DFT results

Formula; Symmetry; Case; Functional; Remark; Result
Sc4Mn7Al; No. 164; uniaxial [11-20] strain of -2%; LDA; -; DOS within ~0.4 eV of EF 1.124 states/eV per atom
NiAg11Sn3Sb; Pm; -1% biaxial strain in the (100) plane; LDA; -; DOS within ~0.4 eV of EF 0.320 states/eV per atom
Ru5Cu2Al7; No. 123; biaxially strained by +2.4% in the (001) plane, cell otherwise fixed; r2SCAN; doubtful: the average over energy may be far from the value at the Fermi level itself, and can even change the other way; DOS within ~0.4 eV of EF 0.454 states/eV per atom
La3Ru4Fe4B6; No. 42; [010]–[100] shear strain: +3%; PBEsol; -; "DOS within ~0.4 eV of EF 0.754 states/eV per atom; spin polarisation near the Fermi level -25.52 %; max. atomic spin moment ms 1.401 μB; strain-induced change in total energy 2.590 meV atom⁻¹; shearing stress (τ) 2.163 GPa"
MgAu2P; No. 63; -; revPBE; -; DOS within ~0.4 eV of EF 0.252 states/eV per atom
Sb4SeS; P-3m1; -; PBE+D3(BJ); doubtful; DOS within ~0.4 eV of EF 0.443 states/eV per atom
Co3NiSi8; Pm-3m; -; PBEsol; doubtful; DOS within ~0.4 eV of EF 0.299 states/eV per atom
MgCuZn4O6; No. 156; P = 4 GPa; PBE; doubtful; "DOS within ~0.4 eV of EF 0.243 states/eV per atom; spin polarisation near the Fermi level -28.79 %; max. atomic spin moment ms 0.277 μB"
AlB5N3P3; No. 38; P = 1.5 GPa; PBE+D3(BJ); doubtful; DOS within ~0.4 eV of EF 0.131 states/eV per atom
Cu2SSe; R-3m; -; PBEsol; -; DOS within ~0.4 eV of EF 0.501 states/eV per atom
RuCuAl4; No. 11; uniaxially strained by +3% along [001], zero transverse strain; PBEsol; -; "DOS within ~0.4 eV of EF 0.415 states/eV per atom; strain-induced change in total energy 8.224 meV atom⁻¹"
α-Ti3AlC2; -; uniaxially strained by +3% along [11-20], zero transverse strain; LDA; -; DOS within ~0.4 eV of EF 0.334 states/eV per atom